Simulation summary

According to r²SCAN+rVV10, ZnEt2 adsorbed on bare GaAs(110) (coverage 0.74 per nm², intact) (remark: at best metastable, as a reacted form is lower in r2SCAN+rVV10) has a min. d(Zn–As), adsorbate Zn to surface As of 2.95 angstrom, a largest change in zinc-carbon bond length on adsorption of 0.064 angstrom and a largest change in carbon-hydrogen bond length on adsorption of 0.013 angstrom.